zirconium diselenide, 2D sheet
functional: PW91
electron affinity: 5.14 eV

NiVTe4 [#11]
functional: PBEsol
lattice constant a: 6.115 Å
lattice constant b: 3.580 Å
lattice constant c: 13.00 Å
density: 7.250 g/cm³
mean distance to the nearest neighbour: 2.560 Å
β of the conventional cell: 93.60 °

rock-salt scandium nitride, neutral scandium vacancy, calculated in a cell of 32 atoms
functional: PBE
density of states within about 0.4 eV of the Fermi level: 0.261 states/eV per atom

HfO2 [P42/nmc], (100) surface, 7.2 Å film
functional: PBE+rVV10L
ionization energy: 5.88 eV